Simulation summary

Task: estimate the LDA result for wurtzite AlN with Zn on 8.33% of the cation sites and Ti on 8.33% of the cation sites ((0001) film at -2% biaxial strain, one quasi-random Al40Zn4Ti4N48 cell, single domain) (remark: not checked against measurements).
Answer: e33 piezoelectric coefficient 1.43 C m⁻², e31 piezoelectric coefficient -0.77 C m⁻², e15 piezoelectric coefficient -0.45 C m⁻² and effective thin-film piezoelectric coefficient e31,f -1.25 C m⁻²

Q: What does r2SCAN give for a monovacancy paired with substitutional Si in rhodium (Rh) (in the lowest-energy configuration along its migration path) (remark: the same calculation in PBEsol missed its lab check)?
A: The lowest eigenvalue of the elastic dipole tensor (positive for lattice expansion) is -12.9 eV, the median of the three elastic dipole tensor eigenvalues (positive when the crystal tends to expand) is -11.1 eV and the maximum eigenvalue of the elastic dipole tensor Pij (positive = expansive) is -10.9 eV.

Task: estimate the RPBE + defect scattering theory result for nickel monosilicide (NiSi) (Pnma) (remark: not checked against measurements; this defect holds the excess only above a site fraction of about 5e-03 at 400 °C).
Answer: Δρ0 per at.% excess Si, Si_Ni antisite-compensated, dilute limit 21.8 μΩ-cm

Q: What does HSE06 give for P on Si's site next to interstitial C in 4H-SiC (P63mc) (4H polytype, charge +1, spin 1, on the hexagonal site of Si, about Cs symmetry, nucleus: Si with 4 C at 1.82 to 1.90 Å, 2.56 Å from the atom with the most spin) (remark: the isotropic part lacks core polarization)?
A: The ²⁹Si HFC Axx (principal value of smallest magnitude) is -23.3 MHz, the median-magnitude eigenvalue of A(²⁹Si) is -23.5 MHz and the largest-magnitude principal value of the ²⁹Si hyperfine tensor is -31.6 MHz.

Q: What does PBE0-D3(BJ) give for the gas-phase reaction TiF2Cl2 → TiFCl2 + F?
A: The enthalpy of bond dissociation at 298 K is 522.1 kJ mol⁻¹ and the molar reaction entropy Δ_rS_m at 298 K and 1 bar is 147 J/(mol K).

Q: What does PBEsol give for the orthorhombic antipolar polymorph of ZrO2 with Pbca symmetry (film constrained in plane to the (111) net of the polar phase, biaxially strained by +3%, in its own energetically favored orientation) (remark: not checked against measurements)?
A: The min(apc, bpc, cpc) is 5.099 angstrom, the middle pseudocubic lattice parameter is 5.126 angstrom and the length of the longest pseudocubic cell edge is 5.314 angstrom.

Task: estimate the HSE06 ΔSCF on r2SCAN geometries result for an O atom (of a hydroxyl; neighbours Ga at 2.02 Å (which has 3 O), In at 2.19 Å (5 O), In at 2.29 Å (7 O); H at 1.043 Å; 1.04 Å from the defect) at interstitial H (charge -1; as a hydroxyl; nearest metals Ga at 2.4 Å, In at 2.7 Å, In at 2.7 Å, In at 2.8 Å and In at 2.8 Å) in a-In–Ga–Zn–O with cation ratio In:Ga:Zn = 2:1:1 (remark: a learned potential made the glass; metals trap two of the electrons, and in HSE06 such forms are almost never as stable as charge +1; without the cell's charged background, about 0.2 eV higher per unit of positive charge).
Answer: ΔBE(O 1s) relative to the O mean in the defect-free film 0.56 eV

Task: estimate the ωB97X-D3(BJ) result for the vapor-phase ligand metathesis of Al(CH3)2Cl with AlI3 giving Al(CH3)2I and AlClI2.
Answer: Al-I bond length in the first product (bond formed by the reaction) 2.47 angstrom, Al–I Mayer bond order in the first product (new bond) 1.13 and Hirshfeld partial charge on the Al atom of the first product 0.53 e

Q: What does RPBE//rev-vdW-DF2 give for AlH3* + RhCl3* → AlH3Cl* + RhCl2* on RhAl(110) (Al/Rh termination) (remark: no saddle, as the path falls straight to the products)?
A: The E_max(proposed path) − ΣE(separately adsorbed reactants) is 0.04 eV.

Task: estimate the LAK on r2SCAN geometries result for an O vacancy holding one H (charge 0; as H on metal; the missing O was bonded to 2 Ga and 1 Zn; nearest metals Ga at 1.9 Å, Zn at 1.9 Å, Ga at 2.5 Å, Ga at 3.2 Å and In at 3.4 Å) in a-In–Ga–Zn–O with cation ratio In:Ga:Zn = 1:3:2 (remark: not checked against measurements; a learned potential made the glass; this form is never the stable one in HSE06).
Answer: square root of the second central moment of the full EPR spectrum due to In, Ga and H hyperfine interactions 205.8 mT, second-moment width √M2 of the full In, Ga and H ESR hyperfine envelope omitting the nucleus with the largest share of M2 44.5 mT and spin PR (fraction of the ~170-atom supercell) 0.049

Task: estimate the ωB97M-V//r2SCAN+rVV10 result for Hf(MeCp)2Me(OMe) adsorbed on Si(100)-(2×1), with one OH and one H on each dimer, and every OH on the same side of the row (molecular adsorption, coverage 0.42 nm⁻²) (remark: not checked against measurements).
Answer: binding energy to the surface (negative if bound) -1.03 eV

Task: estimate the RPBE//rev-vdW-DF2 result for the reaction CH2C(O)CHC(CH2)O* + O* → CH2C(O)CHC(CH)O* + OH* on the Ru(0001) surface.
Answer: transition-state energy relative to the separately adsorbed reactants 1.99 eV

Task: estimate the PBEsol result for a substitutional C impurity at the Ga site in gallium antimonide (GaSb) (q = +1) (remark: the host's gap nearly or wholly closes in this functional; sensitive to a small gap between the defect's levels).
Answer: k_stretch(C–Sb) for the 4 nearest Sb atoms 4.1 eV/Å²

Task: estimate the ωB97M-V//ωB97X-D3(BJ) result for the vapor-phase ligand metathesis of CrO2Cl2 with BH3 giving CrH(O)2Cl and BH2Cl.
Answer: Eckart transmission coefficient for the highest-energy transition state at 100 °C 1, Eckart transmission coefficient for the highest-energy transition state at 200 °C 1, Eckart transmission coefficient for the highest-energy transition state at 300 °C 1 and Eckart transmission coefficient for the highest-energy transition state at 400 °C 1

Task: estimate the ωB97M-V/SMD//B3LYP-D4 result for the aqueous cleavage of the Sc-O bond of Sc(OH)2(H2O)-OSc(OH)2(H2O) (a cluster model of Sc2O3) by HF with H3O⁺ (3 further explicit waters, etchant at 1 mol/L, its parts already together, a path on which the metal first binds the new group) (remark: this method missed its lab check; includes the metal's uptake of water; the metal may hold too few waters; forms with a further bridge, which can be much lower, were left out).
Answer: electronic energy of the reactant complex relative to the isolated reactants -255.0 kJ mol⁻¹, Eel(TS1, Sc-F formation) − Eel(separated reactants) -214.4 kJ mol⁻¹, reaction intermediate electronic energy (bond not yet cleaved, incoming non-water group coordinated to the metal, zero at infinitely separated reactants) -286.1 kJ mol⁻¹, Eel(TS2, Sc–O cleavage) − Eel(separated reactants) -231.7 kJ mol⁻¹ and electronic energy of the post-reactive complex measured from the reactants at infinite separation -241.6 kJ mol⁻¹

Q: What does transition-state theory on r2SCAN-D4//PBE0-D3(BJ) give for the gas-phase reaction Zr(NEt2)4 + H2O → Zr(NEt2)3(OH) + HNEt2 (remark: not checked against measurements; the reactants first form a complex; the barrier from the reactants' complex may be much higher)?
A: The log10 of the pseudo-first-order rate coefficient (s⁻¹) at 200 °C under 100 Pa of the co-reactant is 3.5, the log10 of the pseudo-first-order rate coefficient (s⁻¹) at 300 °C under 100 Pa of the co-reactant is 3.1 and the log10 of the pseudo-first-order rate coefficient (s⁻¹) at 400 °C under 100 Pa of the co-reactant is 2.9.